DFT results

[r2SCAN meta-GGA] MgCa2Li4Si2N6 in C2/m: calculated smallest valence-to-conduction band separation at the same k-point = 3.84 eV
[r2SCAN+rVV10 and r2SCAN] tungstyl chloride (WO2Cl2) in Pmc2_1: band center of the strongest IR absorption = 780 cm⁻¹, intensity of the strongest infrared line = 2015 km/mol, IR intensity summed over all modes = 5284 km/mol, wavenumber of the highest-lying longitudinal polar phonon = 1002 cm⁻¹
[r2SCAN meta-GGA] MgB2C2 in Cmce: Mg-projected mean phonon frequency = 272 cm⁻¹, B-projected mean phonon frequency = 795 cm⁻¹, C-projected mean phonon frequency = 732 cm⁻¹
[r2SCAN meta-GGA] BiTiSbO6 in P312: F_vib(50 K) = 65 meV/atom, F_vib(100 K) = 63 meV/atom, F_vib(200 K) = 53 meV/atom, F_vib(298 K) = 35 meV/atom, F_vib(600 K) = -55 meV/atom, F_vib(1000 K) = -230 meV/atom
[HSE06+SOC] GaAgP2S6 in C2, electron carriers: thermoelectric power (TEP) at 600 K with doping of 1e+18 per cubic centimetre = -468 uV/K, thermoelectric power (TEP) at 600 K with doping of 1e+19 per cubic centimetre = -274 uV/K, thermoelectric power (TEP) at 600 K with doping of 1e+20 per cubic centimetre = -118 uV/K, thermoelectric power (TEP) at 600 K with doping of 1e+21 per cubic centimetre = -72 uV/K
[r2SCAN meta-GGA] AlCuGeSe4 in I-4, at T = 600 K: grain-interior phonon thermal conductivity parallel to a at 100 nm grain size = 2.0 W/mK, b-axis lattice thermal conductivity of a single 100 nm grain = 2.0 W/mK, phonon thermal conductivity in the c direction inside one 100 nm grain = 2.1 W/mK
[r2SCAN+rVV10] SbBO3 in Cc: F_vib(50 K) = 90 meV/atom, F_vib(100 K) = 88 meV/atom, F_vib(200 K) = 77 meV/atom, F_vib(298 K) = 59 meV/atom, F_vib(600 K) = -26 meV/atom, F_vib(1000 K) = -190 meV/atom
[r2SCAN meta-GGA] Rb2UO4 in I4/mmm, at 600 K: median speed of heat-carrying phonons along the highest-κ direction = 2.1 km/s, median lifetime of heat-carrying phonons along the direction of highest thermal conductivity = 1.6 ps
[r2SCAN meta-GGA] CdSiN2 in I-42d: electron polaron coupling constant α = 0.774, electron polaron binding energy = 58 meV, electron polaron mass = 0.37 m_0, Frohlich coupling strength for holes = 1.42, binding energy of the hole polaron = 107 meV, polaron-renormalized hole effective mass = 1.4 m_0
[r2SCAN+U] Mn3Sr2O8 in C2/m, at T = 300 K: cutoff frequency for 50% of the phonon heat transport in 100 nm grains = 92 cm⁻¹, cutoff frequency for 90% of the phonon heat transport in 100 nm grains = 258 cm⁻¹
[r2SCAN+SOC] Sn2Sr5P6 in Pbam, electron carriers (remark: The undoped crystal's own electrons and holes change the coefficient by 10 μV/K or more up to 10¹⁸ per cm³ at 900 K, and the second set's often at heavier doping and lower temperature too. Those values hang on the gap, and on giving electrons and holes the same relaxation time. r2SCAN usually makes a gap too narrow. HSE06 gives these bands a gap of 1.02 eV): maximum PF/τ at 300 K with a Seebeck coefficient of at least 100 μV/K in magnitude = 2.6 ×10¹⁰ W/(m K² s), maximum PF/τ at 600 K with a Seebeck coefficient of at least 100 μV/K in magnitude = 14 ×10¹⁰ W/(m K² s)
[r2SCAN and HSE06] OsGd3O7 in Amm2: clamped-ion dielectric permittivity ε(∞) = 4.88, ionic permittivity = 23.1, index of refraction (n) = 2.21, Δn = 0.100, sub-bandgap reflectance = 0.142, electronic contribution to the polarizability = 19.7 Å³ per formula unit
[r2SCAN+rVV10 and r2SCAN] gallium monosulfide (GaS) in P-6m2: longitudinal e_max = 0.14 C/m², maximum longitudinal piezoelectric strain constant = 1.6 pC/N, largest shear piezoelectric strain coefficient = 3.2 pC/N, absolute hydrostatic piezoelectric constant d_h = 0.0 pC/N, highest longitudinal piezoelectric coefficient g = 18.8 mV m/N, highest electromechanical coupling constant K² (thickness mode) = 0.2 %
[r2SCAN+SOC] LaKGeS4 in P2_1, holes: peak τ-scaled power factor σS²/τ at 300 K = 12 ×10¹⁰ W/(m K² s), peak τ-scaled power factor σS²/τ at 600 K = 19 ×10¹⁰ W/(m K² s), peak τ-scaled power factor σS²/τ at 900 K = 23 ×10¹⁰ W/(m K² s)
[r2SCAN meta-GGA] PdHo2BaO5 in P4/mbm: Pd–O nearest-neighbor distance = 2.00 Å, Ho–O nearest-neighbor distance = 2.21 Å, Ba–O nearest-neighbor distance = 2.92 Å
[r2SCAN meta-GGA] barium manganese arsenide (BaMn2As2) in I4/mmm, at T = 600 K: Λ_median of heat-carrying phonons = 8.3 nm, median heat-carrier speed = 1.8 km/s, τ_median of heat-conducting phonons = 4.3 ps